Q: What does r²SCAN give for Y3WP4O16 [P1]?
A: The mass per unit volume is 5.04 g/cm3, the decomposition energy ΔE_d (compound minus competing phases) is 152 meV atom⁻¹ and the cohesive energy of the solid is 6.16 eV per atom.

Q: What does r²SCAN give for Cr7RhN16 [P-6m2]?
A: The mass per unit volume is 5.74 g/cm3, the cohesive energy of the solid is 4.60 eV per atom and the density of states at the Fermi level is 0.327 per eV per atom.

Q: What does r²SCAN give for Pt2BaP3 [P2_1/c]?
A: The mass per unit volume is 7.58 g/cm3, the decomposition energy ΔE_d (compound minus competing phases) is -20 meV atom⁻¹ and the cohesive energy of the solid is 4.97 eV per atom.

Task: estimate the r²SCAN+rVV10 result for ZnHg2TeS2 [Cmc2_1].
Answer: mass per unit volume 6.98 g/cm3, decomposition energy ΔE_d (compound minus competing phases) 94 meV atom⁻¹ and cohesive energy of the solid 2.32 eV per atom

Q: What does r²SCAN+rVV10 give for GaNi2Ce [Pmma]?
A: The mass per unit volume is 8.29 g/cm3, the decomposition energy ΔE_d (compound minus competing phases) is 24 meV atom⁻¹, the cohesive energy of the solid is 4.79 eV per atom and the density of states at the Fermi level is 0.84 per eV per atom.

Q: What does PBEsol give for GaRhLi2 [F-43m]?
A: The mass per unit volume is 5.99 g/cm3, the decomposition energy ΔE_d (compound minus competing phases) is -37 meV atom⁻¹ and the density of states at the Fermi level is 0.32 per eV per atom.

Q: What does r²SCAN give for Sn8Ge15RuO48 [P1]?
A: The mass per unit volume is 5.00 g/cm3.

Q: What does r²SCAN give for IrFe3Zr2 [P6_3/mmc]?
A: The mass per unit volume is 9.87 g/cm3, the decomposition energy ΔE_d (compound minus competing phases) is 25 meV atom⁻¹, the cohesive energy of the solid is 5.82 eV per atom and the density of states at the Fermi level is 0.64 per eV per atom.

Q: What does r²SCAN give for Hf12ZrN7 [R-3]?
A: The mass per unit volume is 12.79 g/cm3, the decomposition energy ΔE_d (compound minus competing phases) is 94 meV atom⁻¹, the cohesive energy of the solid is 7.11 eV per atom and the density of states at the Fermi level is 0.58 per eV per atom.

Q: What does r²SCAN give for PtHoGe [Pnma]?
A: The mass per unit volume is 12.57 g/cm3, the decomposition energy ΔE_d (compound minus competing phases) is 6 meV atom⁻¹ and the density of states at the Fermi level is 0.38 per eV per atom.

Task: estimate the r²SCAN+rVV10 result for α-BaHfP2O8.
Answer: mass per unit volume 4.80 g/cm3, decomposition energy ΔE_d (compound minus competing phases) -13 meV atom⁻¹ and cohesive energy of the solid 6.37 eV per atom

Q: What does r²SCAN give for Co3Mn5 [P4/mmm]?
A: The mass per unit volume is 7.65 g/cm3, the decomposition energy ΔE_d (compound minus competing phases) is 27 meV atom⁻¹, the cohesive energy of the solid is 3.98 eV per atom and the density of states at the Fermi level is 0.55 per eV per atom.

Q: What does r²SCAN give for CoW4Hf9 [P6_3/mmc]?
A: The mass per unit volume is 14.52 g/cm3, the decomposition energy ΔE_d (compound minus competing phases) is 16 meV atom⁻¹, the cohesive energy of the solid is 6.82 eV per atom and the density of states at the Fermi level is 0.93 per eV per atom.

Task: estimate the r²SCAN result for Ga2FeSe4 [P-42m].
Answer: mass per unit volume 5.00 g/cm3, decomposition energy ΔE_d (compound minus competing phases) 3 meV atom⁻¹ and cohesive energy of the solid 3.54 eV per atom

Task: estimate the r²SCAN+rVV10 result for ScSeO3Cl [Pnma].
Answer: mass per unit volume 3.61 g/cm3, decomposition energy ΔE_d (compound minus competing phases) -64 meV atom⁻¹ and cohesive energy of the solid 4.95 eV per atom

Q: What does r²SCAN+rVV10 give for Zn2MgTe3 [Cc]?
A: The mass per unit volume is 4.99 g/cm3, the decomposition energy ΔE_d (compound minus competing phases) is 14 meV atom⁻¹ and the cohesive energy of the solid is 2.78 eV per atom.

Task: estimate the r²SCAN result for HfTi5C6 [C2/m].
Answer: mass per unit volume 6.42 g/cm3, decomposition energy ΔE_d (compound minus competing phases) 30 meV atom⁻¹, cohesive energy of the solid 7.26 eV per atom and density of states at the Fermi level 0.13 per eV per atom

Task: estimate the r²SCAN result for BaK [R-3m].
Answer: mass per unit volume 2.01 g/cm3, cohesive energy of the solid 1.42 eV per atom and density of states at the Fermi level 0.90 per eV per atom

Task: estimate the r²SCANh result for ScCu16Ba7O16 [I-42m].
Answer: mass per unit volume 5.99 g/cm3 and decomposition energy ΔE_d (compound minus competing phases) 91 meV atom⁻¹

Q: What does r²SCAN give for Co3Mn2Si [P6_3/mmc]?
A: The mass per unit volume is 7.16 g/cm3, the decomposition energy ΔE_d (compound minus competing phases) is 119 meV atom⁻¹, the cohesive energy of the solid is 4.47 eV per atom and the density of states at the Fermi level is 0.56 per eV per atom.

Task: estimate the r²SCAN result for Cu2CdSiSe4 [I-42m].
Answer: mass per unit volume 5.42 g/cm3, decomposition energy ΔE_d (compound minus competing phases) -3 meV atom⁻¹ and cohesive energy of the solid 3.43 eV per atom

Q: What does r²SCAN give for Ni7Si [Fm-3m]?
A: The mass per unit volume is 8.71 g/cm3, the decomposition energy ΔE_d (compound minus competing phases) is 20 meV atom⁻¹, the cohesive energy of the solid is 4.83 eV per atom and the density of states at the Fermi level is 0.83 per eV per atom.

Q: What does PBEsol give for GaZn3Ti4 [Pmmm]?
A: The mass per unit volume is 6.37 g/cm3, the decomposition energy ΔE_d (compound minus competing phases) is 0 meV atom⁻¹ and the density of states at the Fermi level is 1.02 per eV per atom.

Q: What does r²SCAN+rVV10 give for TbSeO3Cl [Pnma]?
A: The mass per unit volume is 4.87 g/cm3 and the decomposition energy ΔE_d (compound minus competing phases) is -45 meV atom⁻¹.